Simulation summary

formula; method; remark; result
amorphous Be0.8Ti0.2O1.2 on 4H-SiC; r2SCAN with hybrid band edges; "a learned potential made the glass; this method failed a lab check: barrier for electrons"; CBO (insulator relative to the semiconductor) 0.57 eV
ScPd2Ga on AlP(001); r2SCAN with HSE06 band edges; this method failed its lab check; "electron injection barrier 0.28 eV; hole injection barrier 1.98 eV"
CuBS₂(110) contacted by palladium monotelluride (101̄0); r2SCAN+rVV10 with HSE06 band edges; this method failed a lab check: a barrier's change between two metals on one substrate; "electron injection barrier 1.50 eV; hole injection barrier 1.23 eV"
copper(I) sulfide (100) contacted by platinum silicide (101); r2SCAN+rVV10 with HSE06 band edges; this method failed a lab check: a barrier's change between two metals on one substrate; "electron injection barrier 0.62 eV; hole injection barrier 0.70 eV"
tantalum carbide/α-Ga₂O₃(0001) contact; r2SCAN with HSE06 band edges; this method failed its lab check; "electron injection barrier 0.08 eV; hole injection barrier 4.54 eV"
scandium phosphate (100)–iridium(001) interface; r2SCAN+rVV10 with HSE06 band edges; -; electron injection barrier 2.84 eV
Fm-3m NiSi2(110) on P4/nmm LaSF(001); r2SCAN+rVV10 with HSE06 band edges; this method failed a lab check: a barrier's change between two metals on one substrate; "electron injection barrier 0.01 eV; hole injection barrier 2.35 eV"
PdSn₄/zinc sulfide (110) contact; r2SCAN with HSE06 band edges; this method failed its lab check; "electron injection barrier 1.29 eV; hole injection barrier 2.07 eV"